First-principles data

formula & space group & system & functional & remark & result \\
\hline
RbTlO & C2/m & - & HISS+SOC & - & theoretical minimum vertical band gap 2.823 eV \\
ordered UNI₀.₅Cl₀.₅ & P4mm & - & PBEsol & doubtful & mean density of states in a window of roughly ±0.4 eV centred on EF 1.477 states/eV per atom; near-EF spin polarization 93.12 % \\
(010)-oriented Pb₂SnS₃ surface & Pmmn & 12.4 Å film & PBEsol & - & theoretical minimum vertical band gap 1.232 eV \\
BaAg2InSn & Imm2 & - & PBEsol & - & volume 26.0 A^3/atom \\
In3Te2 & R-3m & (11-20) surface, 8.6 Å film & r²SCAN & - & work function Φ 4.30 eV \\
(010)-oriented Al₆PAs₅ surface & Cm & 6.0 Å film & LDA & - & E_vac − E_CBM 5.32 eV \\
ordered Si₀.₅Sn₀.₅ & P2/m & - & r²SCAN & - & mean density of states in a window of roughly ±0.4 eV centred on EF 0.105 states/eV per atom \\
rubidium hexafluoridobromate(V) (RbBrF₆) & R3̄m & (112̄0) slab, 11.7 Å film & r²SCAN & - & theoretical minimum vertical band gap 4.123 eV \\
VIr2Zn & P4/mmm & (110) surface, 9.9 Å film & PBEsol & - & mean density of states in a window of roughly ±0.2 eV centred on EF 0.625 states/eV per atom \\
(100)-oriented Pd₆CuAs surface & I4/mmm & 8.1 Å film & HSE06 & - & work function Φ 4.90 eV \\
ordered W₀.₂Mo₀.₈S₂ & Cm & - & optB88-vdW & - & hole conductivity effective mass (directional harmonic mean) 0.733 mₑ \\
(001)-oriented MgScNi surface & Cmcm & 3.8 Å film & PBEsol & - & mean density of states in a window of roughly ±0.2 eV centred on EF 0.885 states/eV per atom \\
AcFBrI & R3m & sheet, 2 layers & HSE06+D3(BJ) & - & average electron effective mass 0.53 mₑ \\
ZnAl & P4/nmm & neutral O interstitial, 32-atom cell, Al-rich & r²SCAN+rVV10 & doubtful & formation energy E_f -3.74 eV \\
(010)-oriented PbSnS₂ surface & C2/m & 4.1 Å film & PBEsol & - & theoretical minimum vertical band gap 1.607 eV \\
(010)-oriented ordered Rb₀.₆Li₀.₄I surface & Immm & 12.2 Å film & r²SCAN+D3(BJ)-ATM & - & E_vac − E_CBM 1.54 eV \\
SrPdF6 & R-3m & (11-20) surface, 3.6 Å film & PBEsol & - & E_vac − E_CBM 6.12 eV \\
PdPt₁₁Te₆ & P1 & far pair & optB88-vdW & - & mean density of states in a window of roughly ±0.4 eV centred on EF 0.459 states/eV per atom \\
Ca₂MgV₂O₈ & R3̄m & - & PBEsol & - & volume 12.4 A^3/atom \\
Ca₂PtPd₃Ga₄ & C222 & point defect Si_Ga (site 2 of 3), 1 in 12 & PBEsol & - & substitution energy -0.02 eV \\
TiWPt2Si4 & P4/mmm & - & r²SCAN & - & a-axis length 4.134 Å; unit-cell edge length c 6.543 Å \\
HfAuZn₄ & P6/mmm & - & r²SCAN & - & enthalpy of formation -0.24 eV per atom \\
NbNi₃ & R3̄m & - & r²SCAN & - & mean density of states in a window of roughly ±0.4 eV centred on EF 0.766 states/eV per atom \\
SiSSe & C2/m & point defect As_S, 10% As & LDA & doubtful & theoretical largest eigenvalue gap in the neighborhood of the Fermi level 1.435 eV \\
SrCa₃Pt & Pm3̄m & - & MACE-MPA-0 (machine-learned potential) & - & enthalpy of formation -0.47 eV per atom \\
(112̄0)-oriented SrMgPd₂ surface & R3̄m & 9.0 Å film & BLYP & doubtful & mean density of states in a window of roughly ±0.2 eV centred on EF 0.402 states/eV per atom \\
Ca3Cu2O5 & Immm & - & HSE06 & - & mean density of states in a window of roughly ±0.4 eV centred on EF 0.153 states/eV per atom \\
Sr₂CaPt₆PdB₂ & C2/m & point defect Cu_Pt, 1 in 18 & r²SCAN & - & substitution energy 1.23 eV \\
delta-Pd₂Al₃ & - & point defect Cu_Al (11-fold site), 5.56% Cu & r²SCAN & - & a-axis length 4.204 Å; unit-cell edge length c 5.172 Å; average of the 11 shortest interatomic distances from the doping site 2.772 Å; volume change per atom -0.367 % \\
cesium hexafluorotitanate(IV) (Cs₂TiF₆) & Fm3̄m & (110) slab, 12.7 Å film & optB88-vdW & - & ionization potential (IP) 8.31 eV \\
CaPb2SnS4 & P2/m & - & MACE-MPA-0 (machine-learned potential) & - & Debye temperature ΘD from the average sound velocity 241.2 K \\
ordered ZnS₀.₂₅Se₀.₇₅ & Cm & neutral point defect v_S, 32-atom cell & r²SCAN & - & theoretical largest eigenvalue gap in the neighborhood of the Fermi level 2.088 eV; theoretical occupied-unoccupied gap 2.088 eV \\